monoclinic P21/c ZrO$_{2}$, on a (001) polar-phase template at +3% epitaxial strain, each phase in its own minimum-energy orientation; r2SCAN+rVV10 (remark: not checked against measurements); energy relative to the polar orthorhombic Pca2_1 film -97.6 meV per formula unit
tetragonal (P42/nmc) HfO2 with uncompensated vacancies on 1.56% of the O sites, clamped to the polar phase's (111) plane at +2% biaxial strain, in its own lowest orientation, Hf32O63 cell; DFT-r2SCAN (remark: the same calculation in r2SCAN+rVV10 missed its lab check; the tetragonal cell is distorted, and is tetragonal only on average); energy relative to the polar orthorhombic Pca2_1 film 45.7 meV per formula unit
polar orthorhombic (Pca21) ZrO$_{2}$ with Y on 6.25% of the cation sites and compensating vacancies on 1.56% of the O sites, epitaxially strained to the (001) plane of the polar phase at 0% biaxial strain, in its own lowest-energy orientation, single Zr$_{30}$Y$_{2}$O$_{63}$ SQS; DFT-r2SCAN (remark: not checked against measurements); energy relative to the polar orthorhombic Pca2_1 film 0.0 meV per formula unit
monoclinic Hf$_{0.5}$Zr$_{0.5}$O$_{2}$, space group P21/c, with Ti substituted on 6.25% of the cation sublattice, epitaxially strained to the (111) plane of the polar phase at +2% biaxial strain, in its own lowest-energy orientation, single Hf$_{15}$Zr$_{15}$Ti$_{2}$O$_{64}$ SQS; HSE06 on r2SCAN+rVV10 geometries (remark: not checked against measurements); energy relative to the polar orthorhombic Pca2_1 film -5.5 meV per formula unit